DFT results

* Zr$_4$ZnO$_2$ (space group P2$_1$/m), neutral V$_\text{Zr}$ (16-fold site), 28-atom supercell: SG4 density of states within about 0.4 eV of the Fermi level 0.483 states/eV per atom
* Ca$_2$AlSi, thin film exposing the (010) face, ca. 11 Å thick, in the ordered crystal's own setting, outermost Ca sites occupied by Sr: HSE work function 3.08 eV
* LuInI$_6$ (space group C2): r2SCAN+D3(BJ) electron effective mass 1.26 electron masses
* (010) FeTa$_2$O$_6$ surface (space group C2/m), d$_{slab}$ = 5.6 Å: r2SCAN+rVV10 largest spin moment on one atom 3.538 μB